First-principles data

## cubic C [Fd-3m], substitutional N impurity, q = -1, defect density 1×10²⁰ cm⁻³, without phonon-carrier scattering
HSE06 (partly with r2SCAN force constants) + T-matrix and Boltzmann transport results
remark: the same calculation in r2SCAN missed its lab check on dopants that give free carriers; from a small supercell, whose images affect the defect strongly
κ_L reduction at 300 K: 61 %
300 K thermal resistivity rise due to defects: 0.59 m K/kW

## elementary step SiF3CH3* + * → SiF2CH3* + F* on C54-TiSi2(111) with Si termination
rev-vdW-DF2 results
TS Si···F distance (bond cleavage): 1.77 Å
ν_imag of the transition state (magnitude, slab frozen): 64 1/cm
net charge on the adsorbate at the saddle point (Bader partitioning): -0.35 e
ZPE correction to E_a,fwd: -0.03 eV

## HCHO adsorbed on bare RuAl(110), coverage 1.00 per nm², intact
rev-vdW-DF2 results
remark: the same calculation in r2SCAN+rVV10 missed its lab check
adsorption energy, negative when adsorption is favourable: -1.73 eV

## amorphous SiO2 film surface with an areal OH density of 4.1/nm², reaction [C2F3O2]* + Ru(EtCp)2 → EtCp* + [C2F3O2]Ru(EtCp) (Ru(EtCp)2 = bis(ethylcyclopentadienyl)ruthenium) at a full inhibitor layer of CF3COOH (bound by CF3COOH + OH* → C2O2F3* + H2O; 3.4 per nm²), less one molecule per cell,, 1.45 nm² supercell, gas pressure 10 Pa
transition-state theory on optB88-vdW//r2SCAN+rVV10 results
remark: not checked against measurements; a higher saddle may lie on the way; from a constrained structure, not a true saddle; one patch of a glass that a learned potential made; the slab has a lower form; with estimated vibrations
log10 of the rate constant from the adsorbed state in s⁻¹ at 250 °C: -12.8

## S–In pair (neutral atoms, isolated), zero of energy at infinitely separated atoms, lowest electronic state obtained
scalar-relativistic LDA results
remark: not checked against measurements; the basis may hold a barely bound electron too tightly
interaction potential at an internuclear distance of 0.45 Å: 1927.3 eV

## aqueous SiH2(OH)-SnH3, before any attack on the bond shown by the dash
ωB97M-V/SMD//B3LYP-D4 results
Wiberg bond index (WBI) for the Si-Sn bond to the departing group: 0.94
partial charge on the central Si from IAO population analysis: 0.81 e
leaving Sn atom charge (IAO): 0.49 e
HOMO level: -9.332 eV
ε_LUMO (orbital may be diffuse): 0.867 eV

## dicobalt hexacarbonyl tert-butylacetylene adsorbed on hydroxylated α-Al2O3(0001), with 15.3 bridging OH per nm², coverage 0.73 × 10¹⁴ cm⁻², molecular state
r2SCAN+rVV10 results
Bader charge on the adsorbate (net, positive for electron loss): -0.03 e
vacuum energy level shift on adsorption: 0.29 eV

## β-Si3N4, C-O pair (C_Si–O_N), charge +1, on the N site with 3 Si at 1.73 Å, atom: C with 3 N at 1.38 to 1.40 Å, part of the defect
r2SCAN ΔSCF results
remark: such values missed their lab check; less sure, as charge may have moved towards the hole
ΔE_B(C 1s) relative to C_Si (q = 0): -0.02 eV
final-state screening term in ΔE_B(C 1s) relative to C_Si(q = 0): -0.17 eV

## HfO2 (polar orthorhombic Pca2₁) doped with Cd on 9.38% of the cation sublattice and charge-balanced by vacancies on 4.69% of O sites, mechanically free, single Hf29Cd3O61 SQS, monodomain, long axis as 1, polarization as 3, sign of P taken from the fluorite reference
r2SCAN+rVV10 results
remark: not checked against measurements
C44: 76 GPa
C55: 59 GPa
C66: 102 GPa

## amorphous HfO2 with 6.7 OH per nm², reaction O-[C4H12NSi]* + HfCpCl3 → O-Hf(C5H5)Cl2* + [C4H12NSi]Cl (HfCpCl3 = trichloro(cyclopentadienyl)hafnium) at a full inhibitor layer of bis(dimethylamino)dimethylsilane (bound by SiMe2(NMe2)2 + H* → SiC4H12N* + C2H7N; 1.7 per nm²), less one molecule per cell,, 1.19 nm² cell
optB88-vdW//r2SCAN+rVV10 results
remark: not checked against measurements; one patch of a glass that a learned potential made
transition-state energy relative to the separated reactants: 0.93 eV
activation barrier relative to the adsorbed state: 2.24 eV
reaction energy to the adsorbed products, relative to the separated reactants: -0.67 eV
ΔE_r for non-interacting reactants going to non-interacting products: 0.30 eV

## N dangling bond (backed by two Si) with added H near the interface of SiO2 on Si3N4 (model 2), within non-crystalline Si3N4, 1.2 Å from interface no. 2
DFT (r2SCAN) results
remark: one site in one model; this method missed its lab check
length of the N-H bond, charge 0: 1.007 Å
harmonic N-H stretch wavenumber, charge state 0: 3616 1/cm
anharmonic N-H stretch wavenumber, charge state 0: 3472 1/cm
harmonic ω(N-D) at charge state 0: 2642 1/cm
anharmonic stretch wavenumber of the N-D bond, charge 0: 2565 1/cm

## TiO2 glass, reaction Ti-O + H2O → Ti-OH + H-O of one molecule with one Ti-O bond, scission of a representative 1.77 Å bond, with 6 O around the attacked titanium and 2 Ti subtending 155° at the leaving oxygen
r2SCAN+rVV10 results
remark: a learned potential made the glass
calculated Γ-point band gap of the cell before the molecule is introduced: 3.00 eV
calculated reactant-state energy gap of the cell at the Gamma point (molecule alongside): 3.04 eV

## Si(100)-(2×1), with one H on each dimer atom, etch step (*Si)2(*SiH)SiF + HCl(g) → (*Si)2SiClF + *SiH2 (HCl breaking the Si-Si dimer bond), 1.18 nm² cell
transition-state theory on ωB97M-V//r2SCAN+rVV10 results
remark: r2SCAN+rVV10 missed its lab check on barriers
log10 of the gas-surface reaction rate per open site in s⁻¹ at 1 Torr and 25 °C, gas phase as the initial state: -19.2
log10 of the gas-surface reaction rate per open site in s⁻¹ at 1 Torr and 250 °C, gas phase as the initial state: -9.6
log10 of the gas-surface reaction rate per open site in s⁻¹ at 1 Torr and 600 °C, gas phase as the initial state: -4.4
log10 of the rate constant (s⁻¹) from the adsorbed state at 25 °C: -13.4
log10 of the rate constant (s⁻¹) from the adsorbed state at 250 °C: -2.5

## otherwise clean Ge(001)-2×1 in which the first atom's dimer partner is one Sn atom, reaction Cl* + H* → HCl(g) (recombinative desorption) at neighbouring atoms of two dimers in one row (Ge-Cl and Ge-H), surface cell area 2.56 nm²
HSE06-D3(BJ)//r2SCAN+rVV10 results
remark: not checked against measurements
energy change of reaction, final state = separated products: 1.75 eV
ΔE_r to the adsorbed product state, prior to desorption: 1.35 eV
energy cost of desorbing the gaseous product from the surface: 0.40 eV

## tetragonal Mo5Si3 [I4/mcm], substitutional N (N_Mo) in the off-centre configuration, Mo 4b site
DFT (r2SCAN) results
remark: not checked against measurements
relative formation energy of N (most stable site = 0) under extreme Mo-rich conditions, at which a native defect forms at no energy cost: 1.16 eV
relative formation energy of N (most stable site = 0) under extreme Si-rich conditions, at which a native defect forms at no energy cost: 0.00 eV
E_f − E_f,min for N sites at mid-range chemical potentials: 0.32 eV

## anatase-based superlattice with TiO2 and ZrO2 layers parallel to the (001) plane, 3 and 1 cation planes in turn, stress-free, space group C2, the ideal anatase cell's axes a ≤ b
DFT-PBEsol results
remark: the same calculation in PBEsol on the r2SCAN+rVV10 structure missed its lab check
aa component of the electronic dielectric tensor: 6.12
ε^∞_bb: 6.12
optical-frequency dielectric constant for E ∥ c: 5.57

## AlN(0001), with NH2 on three in four of the top Al atoms and NH3 on the rest, reaction N-H* + RuO4 → N-RuO3(OH)*, 1.00 nm² cell, gas at 10 Pa
transition-state theory on r2SCAN+rVV10 results
remark: this method missed its lab check on sticking probabilities; the polar slab has an unscreened field
Arrhenius activation energy for reaction from the adsorbed state (250 °C): 1.99 eV
log10 of the prefactor of the reaction from the adsorbed state in s⁻¹ at 250 °C: 11.8
log10 of the rate constant from the adsorbed state in s⁻¹ at 250 °C: -7.4
common logarithm of the rate coefficient for the reverse process (per second) at 250 °C: 7.8
log10 of the forward turnover frequency in s⁻¹ at 250 °C, neglecting the reverse reaction: -14.5

## stack of amorphous Al2O3 on monolayer MoS2, interface ID: 2
HSE06+D3(BJ) results
remark: one small model of the interface; this method missed its lab check
valence band offset (VBM of monolayer MoS2 less that of amorphous Al2O3): 1.13 eV
conduction band offset (CBM of amorphous Al2O3 less that of monolayer MoS2): 2.19 eV

## gas-phase dissociative electron attachment e⁻ + Ir(EtCp)(CO)2 → Ir(EtCp)(CO)⁻ + CO
B2GP-PLYP-D3(BJ)//ωB97X-D3(BJ) results
remark: not checked against measurements
thermochemical threshold at 0 K: 1.43 eV

## tetragonal (P42/nmc) Hf0.5Zr0.5O2 with Ge on 18.8% of the cation sites, stress-free, one quasi-random Hf13Zr13Ge6O64 cell
r2SCAN+rVV10 results
remark: the tetragonal cell is distorted, and is tetragonal only on average
mean net Bader charge of Ge: 2.52 e
mean net Bader charge of Hf: 2.73 e
mean net Bader charge of Zr: 2.69 e
mean net Bader charge of O: -1.34 e

## N interstitial at the Σ5 (210)/[001] symmetric tilt GB in NiSi2 (fluorite structure), solute coverage of one atom per 1.30 nm²
DFT (r2SCAN) results
remark: not checked against measurements
lowest segregation energy relative to an interstitial site in bulk NiSi2 (negative = favored): -2.69 eV

## bcc Ta, vacancy
DFT-PBEsol results
remark: this method missed its lab check
defect relaxation volume: -7.8 Å³
slope of the defect formation energy versus biaxial strain in the (110) plane (tensile positive): 97 meV/%
strain derivative of the defect formation energy under uniaxial tension along [100]: 27 meV/%

## L12 ScAl3, Be-on-Sc substitution
RPBE results
remark: not checked against measurements
lowest eigenvalue of the elastic dipole tensor (positive for lattice expansion): -2.7 eV
intermediate eigenvalue of the elastic dipole tensor (positive for lattice expansion): -2.7 eV
largest principal value of the elastic dipole tensor (positive for lattice expansion): -1.6 eV

## the gas-phase dissociative ionization e⁻ + GeMe2I → GeMeI + CH3⁺ + 2 e⁻
CCSD(T)//ωB97X-D3(BJ) results
remark: not checked against measurements
thermochemical threshold at 0 K: 11.55 eV

## gas-phase dissociative electron attachment e⁻ + WCpH → WCp⁻ + H
ωB97M-V//ωB97X-D3(BJ) results
remark: not checked against measurements; a ground state's spin is unsure
thermochemical threshold at 0 K: 2.83 eV

## the reaction Hf(N(CH3)2)(NH3)* → Hf(NH3)* + N(CH3)2* on Hf/N-terminated HfN(100)
optB88-vdW//rev-vdW-DF2 results
remark: this method puts whole depositions too far uphill; the program warned about an electronic state
Δ_rE for separately adsorbed species: 0.92 eV

## the gas-phase dissociation In(NEtMe)2⁻ → In(NEtMe)⁻ + NEtMe
ωB97M-V//ωB97X-D3(BJ) results
remark: not checked against measurements
dissociation energy at 0 K: 2.53 eV

## gaseous GeH(OMe)3⁺, doublet, cation of: trimethoxygermane
ωB97X-D3(BJ) results
lowest sum of Hirshfeld atomic spin populations over one methoxido ligand: 0.02
maximum Hirshfeld spin population on a single methoxide ligand: 0.96

## bare tetragonal SrTiO3(001), SrO-ended, etch step HBr(g) → Br (on 2 Sr) + H (on 1 O) (HBr splitting its H-Br bond, starting over Sr and O), 1.21 nm² cell
HSE06-D3(BJ)//r2SCAN+rVV10 results
remark: not checked against measurements
reaction energy from the separated reactants to the product: -3.05 eV

## cubic GaP [F-43m], (112) antiphase boundary, with a lateral rigid-body shift off the ideal structure, averaged over both inequivalent boundaries
DFT (r2SCAN) results
remark: not checked against measurements; the two boundaries charge each other, so it depends on their spacing
fault energy per unit area: 874 mJ/m²

## epitaxial two-monolayer Cu film constrained to the in-plane lattice of its Co(0001) substrate
RPBE results
remark: the added element's arrangement is assumed
workfunction: 4.67 eV

## CH3C(O)OOH + Si(SiH3)3(OSiH3) → CH3COOH + Si(SiH3)2(OSiH3)2 (in water), 1 M in pure H2O, no dissociation, no explicit solvent waters
PBE0-D3(BJ)/SMD//B3LYP-D4 results
remark: checked against only a few measurements
change in Gibbs energy on reaction at 25 °C: -490.6 kJ/mol